Computed values

| formula | system | method | remark | result |
|---|---|---|---|---|
| ZrO2:Lu (Pca2₁, 6.25% cation-site substitution, 1.56% of O sites vacant for charge balance) | (001)-oriented film at -2% epitaxial strain, biaxial, one Zr30Lu2O63 special quasirandom structure, uniform switching in which polar layers become spacers and vice versa | r2SCAN+rVV10 | - | volume per cation site (at the transition state) 33.21 Å³; computed band gap (at the transition state) 4.02 eV |
| B1-phase GaN with Ca occupying 12.5% and Ge occupying 12.5% of cation sites | 0 GPa, Ga36Ca6Ge6N48 quasirandom supercell, single configuration | r2SCAN+rVV10 | - | volume per cation site 21.24 Å³ |
| Mn-doped wurtzite ZnO with Mn on 33.3% of cation sites | 0 GPa, one Zn32Mn16O48 quasirandom supercell, spatially uniform +P to −P switching through P6_3/mmc | r2SCAN+rVV10 | an electronic state is unsure | volume per cation site (at the transition state) 23.38 Å³; c/a ratio (at the transition state) 1.302 |
| Y,P co-doped antipolar orthorhombic Pbca Hf0.5Zr0.5O2 with 3.12% Y and 3.12% P on the cation sites | 0 GPa, Hf15Zr15YPO64 quasirandom supercell, single configuration | r2SCAN+rVV10 | - | volume per cation site 33.61 Å³ |
| Mg/Hf co-substituted wurtzite AlN with cation-site fractions of 16.7% Mg and 16.7% Hf | (0001) film, 0% biaxial strain, one Al32Mg8Hf8N48 SQS, lowest-barrier unconstrained switching path found, 48 f.u. | r2SCAN+rVV10 | - | volume per cation site (at the transition state) 22.94 Å³; c/a ratio (at the transition state) 1.563; computed band gap (at the transition state) 2.51 eV |
| B1-phase Al0.75Sc0.25N with Zn occupying 8.33% and Ti occupying 8.33% of cation sites | 0 GPa, Al28Sc12Ti4Zn4N48 quasirandom supercell, single configuration | r2SCAN+rVV10 | - | volume per cation site 18.63 Å³ |
| layered hexagonal AlN doped with 33.3 cat% Y, held flat | Al32Y16N48 SQS supercell, one configuration, coherent with wurtzite (0001) at +1% biaxial strain | r2SCAN+rVV10 | - | volume per cation site 23.81 Å³; c/a ratio 1.425; mean in-plane stress (positive if tensile) -14.0 GPa |
| Hf0.5Zr0.5O2:Mg (Pca2₁, 6.25% cation-site substitution, 3.12% of O sites vacant for charge balance) | uniform switching through the tetragonal structure, (001) film, ε_biax = +2%, one quasirandom Hf15Zr15Mg2O62 cell | r2SCAN+rVV10 | the tetragonal structure is distorted | volume per cation site (at the transition state) 34.46 Å³; computed band gap (at the transition state) 4.55 eV |